With r2SCAN+rVV10, we obtain for cubic CoGa(111) on monoclinic La₂Si₂O₇(001), fit 2 a closest atomic contact across the interface of 1.87 Å and a dipole potential step across the interface of 0.165 eV. Calculations on fcc Au(100) on C-type Ho₂O₃(110) with r2SCAN+rVV10 yield a closest atomic contact across the interface of 2.20 Å and a dipole potential step across the interface of 1.49 eV. Calculations on B20 PdGa(100) on tetragonal ZnSiAs₂(100) with r2SCAN+rVV10 yield a closest atomic contact across the interface of 2.36 Å and a dipole potential step across the interface of -0.263 eV. Calculations on Pm-3m ThRh3(110) on Pm-3m CsCl(110) with r2SCAN+rVV10 yield a closest atomic contact across the interface of 2.97 Å and a dipole potential step across the interface of 1.16 eV. Calculations on cubic C(111) on tetragonal GeO₂(101), fit 2 with r2SCAN+rVV10 yield a closest atomic contact across the interface of 1.41 Å. With r2SCAN+rVV10, we obtain for P63/mmc Mg(10-10) on Pm-3m RbCaF3(100) a closest atomic contact across the interface of 2.03 Å and a dipole potential step across the interface of 2.74 eV. With r2SCAN+rVV10, we obtain for trigonal SiTe₂(10-10) on cubic PbSe(111), fit 3 a closest atomic contact across the interface of 3.22 Å and a dipole potential step across the interface of 0.427 eV. Calculations on fcc Pt(111) on trigonal CaZn₂P₂(0001), fit 2 with r2SCAN+rVV10 yield a closest atomic contact across the interface of 2.40 Å and a dipole potential step across the interface of 0.907 eV.